Simulation summary

pristine W(110), reaction [C6H5O]* + MoCl5 → Cl* + [C6H5O]MoCl4* at a full inhibitor layer of phenol (bound by phenol → C6H5O* + ½ H2; 2.7 per nm²), 1.48 nm² cell by r2SCAN+rVV10 → Bader atomic charge of the W atom taking part in the reaction, at the transition state 0.08 e, Bader atomic charge of the O atom taking part in the reaction, at the transition state -1.21 e, Bader atomic charge of the Mo atom taking part in the reaction, at the transition state 1.68 e, Bader atomic charge of the Cl atom taking part in the reaction, at the transition state -0.65 e